bulk AlAs (F-43m) in which 1.56% of the arsenic sites are occupied by carbon (impurity density 3.4×10²⁰ cm⁻³), periodic charge-neutral doping, pristine r2SCAN lattice constants, SOC not included / LAK on r2SCAN geometries (remark: the same calculation in HSE06 missed its lab check) / optical effective mass of the holes 0.563 m_e / unscreened plasma energy 0.914 eV
bulk AlSb (F-43m) in which 1.56% of the aluminum sites are occupied by beryllium (impurity density 2.7×10²⁰ cm⁻³), periodic doping, neutral charge state, lattice vectors held at pristine r2SCAN+rVV10 values, SOC off / LAK on r2SCAN geometries (remark: the same calculation in HSE06 missed its lab check) / optical effective mass of the holes 0.409 m_e / unscreened plasma energy 0.950 eV
bulk AlAs (F-43m) in which 3.12% of the arsenic sites are occupied by carbon (impurity density 6.8×10²⁰ cm⁻³), periodic charge-neutral doping, pristine r2SCAN lattice constants, SOC not included / LAK on r2SCAN geometries (remark: the same calculation in HSE06 missed its lab check) / optical effective mass of the holes 0.579 m_e / unscreened plasma energy 1.28 eV